Li4BeN2 (space group R-3m) | r2SCAN shifted to the HSE06 gap | direct optical absorption onset E_onset at 1 μm⁻¹ 3.95 eV | calculated absorption onset energy minus bandgap 0.91 eV | direct optical absorption onset E_onset at 10 μm⁻¹ 4.39 eV | direct optical absorption coefficient α at λ = 589 nm 0.00 per μm | maximum theoretical PV efficiency for a 0.5-micrometer-thick absorber (direct absorption only) 0.3 %
C13H14BrNO2S2 (space group P-1) | r2SCAN+rVV10 shifted to the HSE06 gap | direct optical absorption onset E_onset at 1 μm⁻¹ 3.02 eV | calculated absorption onset energy minus bandgap 0.02 eV | direct optical absorption onset E_onset at 10 μm⁻¹ 3.10 eV | direct optical absorption coefficient α at λ = 589 nm 0.00 per μm | maximum theoretical PV efficiency for a 0.5-micrometer-thick absorber (direct absorption only) 4.3 %
RbTiF4 (space group P4/mbm) | r2SCAN+U shifted to the HSE06 gap | direct optical absorption onset E_onset at 1 μm⁻¹ 5.31 eV | calculated absorption onset energy minus bandgap 1.87 eV | direct optical absorption onset E_onset at 10 μm⁻¹ 5.46 eV | direct optical absorption coefficient α at λ = 589 nm 0.00 per μm | maximum theoretical PV efficiency for a 0.5-micrometer-thick absorber (direct absorption only) 0.0 %
CsHg2Br5 (space group P21/m) | r2SCAN+rVV10 shifted to the HSE06 gap | direct optical absorption onset E_onset at 1 μm⁻¹ 3.09 eV | calculated absorption onset energy minus bandgap 0.15 eV | direct optical absorption onset E_onset at 10 μm⁻¹ 3.72 eV | direct optical absorption coefficient α at λ = 589 nm 0.00 per μm | maximum theoretical PV efficiency for a 0.5-micrometer-thick absorber (direct absorption only) 3.4 %
Cs4SeF2 (space group Cmcm) | r2SCAN+rVV10 shifted to the HSE06 gap | direct optical absorption onset E_onset at 1 μm⁻¹ 3.25 eV | calculated absorption onset energy minus bandgap 0.30 eV | direct optical absorption onset E_onset at 10 μm⁻¹ 3.88 eV | direct optical absorption coefficient α at λ = 589 nm 0.00 per μm | maximum theoretical PV efficiency for a 0.5-micrometer-thick absorber (direct absorption only) 3.2 %
NaSr2ReO6 (space group P21/c) | r2SCAN shifted to the HSE06 gap | direct optical absorption onset E_onset at 1 μm⁻¹ 3.89 eV | calculated absorption onset energy minus bandgap 0.29 eV | direct optical absorption onset E_onset at 10 μm⁻¹ 4.09 eV | direct optical absorption coefficient α at λ = 589 nm 0.00 per μm | maximum theoretical PV efficiency for a 0.5-micrometer-thick absorber (direct absorption only) 0.2 %
KFeF4 (space group Cmcm) | r2SCAN+U shifted to the HSE06 gap | direct optical absorption onset E_onset at 1 μm⁻¹ 5.14 eV | calculated absorption onset energy minus bandgap 0.21 eV | direct optical absorption onset E_onset at 10 μm⁻¹ 5.80 eV | direct optical absorption coefficient α at λ = 589 nm 0.00 per μm | maximum theoretical PV efficiency for a 0.5-micrometer-thick absorber (direct absorption only) 0.0 %
C7H10Al3FNO12P3 (space group P-1) | r2SCAN+rVV10 shifted to the HSE06 gap | direct optical absorption onset E_onset at 1 μm⁻¹ 5.39 eV | calculated absorption onset energy minus bandgap 0.21 eV | direct optical absorption onset E_onset at 10 μm⁻¹ 5.75 eV | direct optical absorption coefficient α at λ = 589 nm 0.00 per μm | maximum theoretical PV efficiency for a 0.5-micrometer-thick absorber (direct absorption only) 0.0 %
C14H12O8Zn2 (space group I41/a) | r2SCAN+rVV10 shifted to the HSE06 gap | direct optical absorption onset E_onset at 1 μm⁻¹ 6.18 eV | calculated absorption onset energy minus bandgap 0.13 eV | direct optical absorption onset E_onset at 10 μm⁻¹ 6.55 eV | direct optical absorption coefficient α at λ = 589 nm 0.00 per μm | maximum theoretical PV efficiency for a 0.5-micrometer-thick absorber (direct absorption only) 0.0 %
Cs2PrSmS4 (space group P2/m) | r2SCAN+rVV10 shifted to the HSE06 gap (remark: 4f levels left out) | direct optical absorption onset E_onset at 1 μm⁻¹ 3.36 eV | calculated absorption onset energy minus bandgap 0.38 eV | direct optical absorption onset E_onset at 10 μm⁻¹ 3.55 eV | direct optical absorption coefficient α at λ = 589 nm 0.00 per μm | maximum theoretical PV efficiency for a 0.5-micrometer-thick absorber (direct absorption only) 1.8 %
LiMnF4 (space group P21/c) | r2SCAN+U shifted to the HSE06 gap | direct optical absorption onset E_onset at 1 μm⁻¹ 3.84 eV | calculated absorption onset energy minus bandgap 0.10 eV | direct optical absorption onset E_onset at 10 μm⁻¹ 4.10 eV | direct optical absorption coefficient α at λ = 589 nm 0.00 per μm | maximum theoretical PV efficiency for a 0.5-micrometer-thick absorber (direct absorption only) 0.2 %
C10H14Cl6N4Sn (space group P-1) | r2SCAN+rVV10 shifted to the HSE06 gap | direct optical absorption onset E_onset at 1 μm⁻¹ 4.48 eV | calculated absorption onset energy minus bandgap 1.00 eV | direct optical absorption onset E_onset at 10 μm⁻¹ 4.73 eV | direct optical absorption coefficient α at λ = 589 nm 0.00 per μm | maximum theoretical PV efficiency for a 0.5-micrometer-thick absorber (direct absorption only) 0.3 %
NaHIBr (space group Cm) | r2SCAN+rVV10 shifted to the HSE06 gap | direct optical absorption onset E_onset at 1 μm⁻¹ 4.81 eV | calculated absorption onset energy minus bandgap 0.08 eV | direct optical absorption onset E_onset at 10 μm⁻¹ 5.07 eV | direct optical absorption coefficient α at λ = 589 nm 0.00 per μm | maximum theoretical PV efficiency for a 0.5-micrometer-thick absorber (direct absorption only) 0.0 %
Ca2CrSbO6 (space group P21/m) | r2SCAN+U shifted to the HSE06 gap | direct optical absorption onset E_onset at 1 μm⁻¹ 3.96 eV | calculated absorption onset energy minus bandgap 0.54 eV | direct optical absorption onset E_onset at 10 μm⁻¹ 5.08 eV | direct optical absorption coefficient α at λ = 589 nm 0.00 per μm | maximum theoretical PV efficiency for a 0.5-micrometer-thick absorber (direct absorption only) 0.3 %
K3B3O4(OH)4·2H2O (space group Cmc21) | r2SCAN shifted to the HSE06 gap | direct optical absorption onset E_onset at 1 μm⁻¹ 7.15 eV | calculated absorption onset energy minus bandgap 0.64 eV | direct optical absorption onset E_onset at 10 μm⁻¹ 8.42 eV | direct optical absorption coefficient α at λ = 589 nm 0.00 per μm | maximum theoretical PV efficiency for a 0.5-micrometer-thick absorber (direct absorption only) 0.0 %
Zr3O3N2 (space group Cm) | r2SCAN shifted to the HSE06 gap | direct optical absorption onset E_onset at 1 μm⁻¹ 4.12 eV | calculated absorption onset energy minus bandgap 0.24 eV | direct optical absorption onset E_onset at 10 μm⁻¹ 4.16 eV | direct optical absorption coefficient α at λ = 589 nm 0.00 per μm | maximum theoretical PV efficiency for a 0.5-micrometer-thick absorber (direct absorption only) 0.0 %
Ba4Pb2Zn4B14O31 (space group P1) | r2SCAN shifted to the HSE06 gap | direct optical absorption onset E_onset at 1 μm⁻¹ 5.10 eV | calculated absorption onset energy minus bandgap 0.17 eV | direct optical absorption onset E_onset at 10 μm⁻¹ 5.25 eV | direct optical absorption coefficient α at λ = 589 nm 0.00 per μm | maximum theoretical PV efficiency for a 0.5-micrometer-thick absorber (direct absorption only) 0.0 %
InGaF4 (space group C2/c) | r2SCAN+rVV10 shifted to the HSE06 gap | direct optical absorption onset E_onset at 1 μm⁻¹ 4.25 eV | calculated absorption onset energy minus bandgap 0.45 eV | direct optical absorption onset E_onset at 10 μm⁻¹ 4.61 eV | direct optical absorption coefficient α at λ = 589 nm 0.00 per μm | maximum theoretical PV efficiency for a 0.5-micrometer-thick absorber (direct absorption only) 0.0 %
In2GaF5 (space group I4mm) | r2SCAN+rVV10 shifted to the HSE06 gap | direct optical absorption onset E_onset at 1 μm⁻¹ 3.69 eV | calculated absorption onset energy minus bandgap 0.34 eV | direct optical absorption onset E_onset at 10 μm⁻¹ 3.84 eV | direct optical absorption coefficient α at λ = 589 nm 0.00 per μm | maximum theoretical PV efficiency for a 0.5-micrometer-thick absorber (direct absorption only) 0.7 %
Rb2Bi2O5 (space group P1) | r2SCAN shifted to the HSE06 gap | direct optical absorption onset E_onset at 1 μm⁻¹ 3.54 eV | calculated absorption onset energy minus bandgap 0.31 eV | direct optical absorption onset E_onset at 10 μm⁻¹ 3.55 eV | direct optical absorption coefficient α at λ = 589 nm 0.00 per μm | maximum theoretical PV efficiency for a 0.5-micrometer-thick absorber (direct absorption only) 1.0 %
Li2SrTiS4 (space group I-42m) | r2SCAN shifted to the HSE06 gap | direct optical absorption onset E_onset at 1 μm⁻¹ 3.11 eV | calculated absorption onset energy minus bandgap 0.17 eV | direct optical absorption onset E_onset at 10 μm⁻¹ 3.51 eV | direct optical absorption coefficient α at λ = 589 nm 0.00 per μm | maximum theoretical PV efficiency for a 0.5-micrometer-thick absorber (direct absorption only) 3.3 %
Na3La2AcSe6 (space group C2/m) | r2SCAN+rVV10 shifted to the HSE06 gap | direct optical absorption onset E_onset at 1 μm⁻¹ 3.41 eV | calculated absorption onset energy minus bandgap 0.52 eV | direct optical absorption onset E_onset at 10 μm⁻¹ 3.49 eV | direct optical absorption coefficient α at λ = 589 nm 0.00 per μm | maximum theoretical PV efficiency for a 0.5-micrometer-thick absorber (direct absorption only) 1.4 %
K2MnW3O12 (space group R-3m) | r2SCAN+U shifted to the HSE06 gap | direct optical absorption onset E_onset at 1 μm⁻¹ 3.17 eV | calculated absorption onset energy minus bandgap 0.35 eV | direct optical absorption onset E_onset at 10 μm⁻¹ 3.52 eV | direct optical absorption coefficient α at λ = 589 nm 0.00 per μm | maximum theoretical PV efficiency for a 0.5-micrometer-thick absorber (direct absorption only) 2.7 %
C28H28Br2Cd2N4O10 (space group P-1) | r2SCAN+rVV10 shifted to the HSE06 gap | direct optical absorption onset E_onset at 1 μm⁻¹ 4.14 eV | calculated absorption onset energy minus bandgap 0.22 eV | direct optical absorption onset E_onset at 10 μm⁻¹ 4.67 eV | direct optical absorption coefficient α at λ = 589 nm 0.00 per μm | maximum theoretical PV efficiency for a 0.5-micrometer-thick absorber (direct absorption only) 0.0 %
CsRbCoBr4 (space group P21/m) | r2SCAN+U+rVV10 shifted to the HSE06 gap | direct optical absorption onset E_onset at 1 μm⁻¹ 4.27 eV | calculated absorption onset energy minus bandgap 0.06 eV | direct optical absorption onset E_onset at 10 μm⁻¹ 4.42 eV | direct optical absorption coefficient α at λ = 589 nm 0.00 per μm | maximum theoretical PV efficiency for a 0.5-micrometer-thick absorber (direct absorption only) 0.0 %
CsRbSnS3 (space group C2/m) | r2SCAN+rVV10 shifted to the HSE06 gap | direct optical absorption onset E_onset at 1 μm⁻¹ 3.62 eV | calculated absorption onset energy minus bandgap 0.14 eV | direct optical absorption onset E_onset at 10 μm⁻¹ 4.03 eV | direct optical absorption coefficient α at λ = 589 nm 0.00 per μm | maximum theoretical PV efficiency for a 0.5-micrometer-thick absorber (direct absorption only) 0.8 %
C9H7BrCl3N3 (space group P21) | r2SCAN+rVV10 shifted to the HSE06 gap | direct optical absorption onset E_onset at 1 μm⁻¹ 3.36 eV | calculated absorption onset energy minus bandgap 0.27 eV | direct optical absorption onset E_onset at 10 μm⁻¹ 3.51 eV | direct optical absorption coefficient α at λ = 589 nm 0.00 per μm | maximum theoretical PV efficiency for a 0.5-micrometer-thick absorber (direct absorption only) 1.9 %
NaCN2H (space group Pbcm) | r2SCAN shifted to the HSE06 gap | direct optical absorption onset E_onset at 1 μm⁻¹ 6.56 eV | calculated absorption onset energy minus bandgap 1.00 eV | direct optical absorption onset E_onset at 10 μm⁻¹ 7.05 eV | direct optical absorption coefficient α at λ = 589 nm 0.00 per μm | maximum theoretical PV efficiency for a 0.5-micrometer-thick absorber (direct absorption only) 0.0 %
monoclinic Li2ZrF6 (space group P21/c) | r2SCAN shifted to the HSE06 gap | direct optical absorption onset E_onset at 1 μm⁻¹ 8.70 eV | calculated absorption onset energy minus bandgap 0.09 eV | direct optical absorption onset E_onset at 10 μm⁻¹ 8.89 eV | direct optical absorption coefficient α at λ = 589 nm 0.00 per μm | maximum theoretical PV efficiency for a 0.5-micrometer-thick absorber (direct absorption only) 0.0 %
InVMo2O8 (space group P-3m1) | r2SCAN+U shifted to the HSE06 gap | direct optical absorption onset E_onset at 1 μm⁻¹ 2.80 eV | calculated absorption onset energy minus bandgap 0.05 eV | direct optical absorption onset E_onset at 10 μm⁻¹ 3.85 eV | direct optical absorption coefficient α at λ = 589 nm 0.00 per μm | maximum theoretical PV efficiency for a 0.5-micrometer-thick absorber (direct absorption only) 3.8 %
K4(H3PO4)(HSO4)2(SO4) (space group P1) | r2SCAN shifted to the HSE06 gap | direct optical absorption onset E_onset at 1 μm⁻¹ 8.66 eV | calculated absorption onset energy minus bandgap 1.33 eV | direct optical absorption onset E_onset at 10 μm⁻¹ 9.56 eV | direct optical absorption coefficient α at λ = 589 nm 0.00 per μm | maximum theoretical PV efficiency for a 0.5-micrometer-thick absorber (direct absorption only) 0.0 %
Na2Ca3PbO6 (space group C2/m) | r2SCAN shifted to the HSE06 gap | direct optical absorption onset E_onset at 1 μm⁻¹ 3.24 eV | calculated absorption onset energy minus bandgap 0.11 eV | direct optical absorption onset E_onset at 10 μm⁻¹ 3.62 eV | direct optical absorption coefficient α at λ = 589 nm 0.00 per μm | maximum theoretical PV efficiency for a 0.5-micrometer-thick absorber (direct absorption only) 2.5 %